Calculated properties

DFT (r2SCAN) run on Zr2ON2 (space group P1) finished: shortest Zr–N distance = 2.08 Å, shortest Zr–O distance = 2.15 Å
r2SCAN+rVV10 with HSE06 band edges run on strontium tin arsenide Sr3SnAs4 (space group Pnma), substitutional C on the As site (C_{As}), site 8d at 0.13 0.53 0.96, in the growth that favours it most finished: formation energy (charge +3, Fermi level at VBM) = 3.29 eV, formation energy (charge +1, Fermi level at VBM) = 3.26 eV, formation energy (charge 0, Fermi level at VBM) = 3.52 eV, formation energy (charge -1, Fermi level at VBM) = 3.82 eV
DFT (r2SCAN) run on monoclinic Ga2O3, substitutional Ti on the Ga site neighboring substitutional C on the O site (Ti_{Ga}–C_{O}) (remark: the host may rearrange around C_O–Ti_Ga(+5); C_O–Ti_Ga(+5) may not be converged) finished: metastable (+5/+4) charge transition level above the VBM = 0.93 eV
DFT (r2SCAN) run on U-Pt-Au compound UPt4Au (space group F-43m), (110) facet, UPt2Au-terminated, with 2 Pt beneath finished: work function Φ = 4.21 eV
DD-RSH-CAM run on ordered GeTe0.8S0.2 (space group Imm2), S vacancy defect (Vac_{S}) (remark: further charges may be stable) finished: (0/-1) charge transition level above the VBM = 0.00 eV, (0/-1) charge transition level below the CBM = 0.37 eV, (-1/-2) charge transition level above the VBM = 0.00 eV, (-1/-2) charge transition level below the CBM = 0.37 eV
hybrid DFT (HSE06) run on barium lanthanum iridium oxide Ba3LaIrO6 (space group R-3c), (11-20) facet, terminated by 2 Ba, with 2 O beneath, from the bulk band edges finished: IP = 2.77 eV
r2SCAN+rVV10 with HSE06 band edges run on α-Bi2O2(SeO3) (space group Aem2), interstitial Li (remark: further charges may be stable) finished: (+1/0) charge transition level above the VBM = 3.18 eV, (+1/0) charge transition level below the CBM = 0.88 eV
DFT (r2SCAN) run on Te2O5 (space group P21), (102) facet, TeO-terminated, with 3 O beneath, from the bulk band edges finished: IP = 7.30 eV